We ran r2SCAN+rVV10 on a short-circuited Al(111)/wurtzite Al0.67Sc0.33N(0001)/Al(111) capacitor (6 cation planes thick, ordered alloy with zigzag chains of the rarer cation, fcc Al strained to fit the film, abrupt single-domain model, at the interface that the polarization points away from) (remark: not checked against measurements; an electrode reconstructed) and found that its areal density of N(film)–Al(electrode) contacts is 10.9 per nm², its minimum d(N–Al) across the interface (film N, electrode Al) is 1.92 Å, its average N(film)–Al(electrode) contact distance is 1.94 Å, its areal density of Sc(film)–Al(electrode) contacts is 14.5 per nm², its minimum d(Sc–Al) across the interface (film Sc, electrode Al) is 2.97 Å and its average Sc(film)–Al(electrode) contact distance is 3.24 Å.